ordered Mg0.25Hg0.75Te in P-43m, no. 215 by HSE06+SOC => intrinsic electrical conductivity divided by the relaxation time at 300 K 0.00012 ×10¹⁸ per Ω m s, intrinsic electrical conductivity divided by the relaxation time at 600 K 0.031 ×10¹⁸ per Ω m s, intrinsic electrical conductivity divided by the relaxation time at 900 K 0.24 ×10¹⁸ per Ω m s
Sc2Te3 in Fddd, no. 70 by HSE06+SOC => intrinsic electrical conductivity divided by the relaxation time at 300 K 0.014 ×10¹⁸ per Ω m s, intrinsic electrical conductivity divided by the relaxation time at 600 K 0.48 ×10¹⁸ per Ω m s, intrinsic electrical conductivity divided by the relaxation time at 900 K 1.9 ×10¹⁸ per Ω m s